A (010)-oriented surface of ordered W0.5Mo0.5 in #38 (8.9 Å film) was studied in HSE06 (remark: doubtful: it includes the strain energy of another functional's geometry), where its surface energy equals 3.57 J/m2.

The (100) surface of ZrCoGe in P4/nmm (13.3 Å film) was studied in LDA (remark: doubtful: it includes the strain energy of another functional's geometry), where its surface energy equals 2.32 J/m2.